Computed values

r2SCAN ΔSCF on r2SCAN+rVV10 geometries predicts that a C atom (bonded to H, 2 C and Hf; one of 8 alike) of intact adsorbed Hf(MeCp)2Me(OMe) on dehydrated amorphous SiO2 with strained, exposed Si sites and 1.4 free OH/nm² (coverage 0.69 per nm²) (remark: its lab check passed, but had no case like this; one small patch, and a learned potential made the glass; the surface is metastable, as it has a lower form) has a core-level C 1s binding energy (from the vacuum level of the adsorbate-free surface, calibrated to one measured line) of 289.72 eV.